{"formula": "Nb3Si5C8", "sg": "P3m1, trigonal", "xc": "WC", "computed band gap [eV]": 0.00}